HfCuZn<sub>4</sub> in P6/mmm (on the lattice of HfPdZn4) was studied in r²SCAN, where its electronic DOS in a window of about ±0.2 eV centered on the Fermi energy equals 0.387 states/eV per atom, its unscreened plasma energy averaged over polarisation directions equals 5.795 eV, its ab-plane unscreened plasma frequency equals 5.025 eV, its ħω_p,c equals 7.087 eV, its direction-averaged ρλ equals 11.07 10⁻¹⁶ Ω m² and its basal-plane ρλ equals 13.66 10⁻¹⁶ Ω m².
HfTi3CN3 in Pm-3m was studied in GGA-PBEsol, where its incompressibility equals 289 GPa.
Within PET-OMat-S (machine-learned potential), ZrNiCuAl in P-3m1 is found to have a polycrystalline shear modulus in the Voigt-Reuss-Hill approximation of 61.91 GPa, a Hill-averaged Young's modulus of 160.7 GPa, a relative energy E<sub>rel</sub> (reference: F-43m structure) of 0.77 meV atom⁻¹, a polycrystalline Poisson's ratio ν (Hill average) of 0.298, a v<sub>L</sub> (polycrystal) of 5.700 km s⁻¹ and a polycrystalline shear wave velocity of 3.057 km s⁻¹.
Within GGA-PBEsol, BaCdAl in I4/mmm is found to have a formation energy of -0.22 eV per atom.